Computed values

formula, symmetry, case, functional, cell volume per atom [A^3/atom]
AgLuSSe, "R3̄m, no. 166", -, DFT (PBEsol), 21.6
ordered Mg₀.₅Cd₀.₅O, "R3̄m, no. 166", -, DFT (r2SCAN), 11.2
B20 CoSi, "P2₁3, no. 198", uniaxial strain ∥ [111]: +1.5%, DFT (PBEsol), 10.6
In₃Zn₃Co₃Zr₂Hf, "Imm2, no. 44", biaxially strained by +0.5% in the (001) plane, r²SCAN+SOC, 16.1
ordered MgLaAuSi₁.₅Ge₀.₅, "C2, no. 5", -, PET-MAD-S 1.6 (machine-learned potential), 20.3
SnCa₆Se₂S₆, "Fm3̄m, no. 225", -, TPSS, 25.4
ordered SrSe₀.₅Te₀.₅, "P4/mmm, no. 123", -, DFT (r2SCAN), 34.5
ZrInNaF₆, "P312, no. 149", -, DFT (PBEsol), 18.5